Simulation summary

We ran DD-RSH-CAM on Sb on Zn's site in MgZn3Se4 (P-43m) (an ordered alloy) and found that its maximum stable charge state is 3 e and its lowest thermodynamically stable charge state is -1 e.
When a Re-on-Bi substitution (Re_Bi) in monoclinic BiSbTe3 (P2/m) (an ordered alloy) is calculated with DD-RSH-CAM (remark: this method missed its lab check), the maximum stable charge state is 1 e and the lowest thermodynamically stable charge state is 0.00 e.